DFT results

compound; case; theory; remark; transition level below conduction band (+1/0) [eV]; transition level above valence band (+1/0) [eV]
O-site N dopant in low-density a-InGaZnO₄ (5.24 g/cc); at an O site originally bonded to Ga at 1.82 Å, Zn at 1.90 Å, In at 2.11 Å; HISS; "a learned potential made the glass; not checked against measurements, and a related check on crystals missed; a single hole may be bound too weakly; one site in one model"; 2.10; 1.45